1. 6-atom Pt cluster adsorbed on Si(111) whose top Si atoms each carry one CH₃, minimum-energy configuration found, non-reacted with the surface: PBEsol (remark: the same calculation in r2SCAN+rVV10 missed its lab check; a larger cell may hold a lower, longer shape; rests on an intact structure that is metastable against reacting with the surface; the program warned about an electronic state) Eb = (E_slab + n E_atom − E_cluster/slab)/n 3.91 eV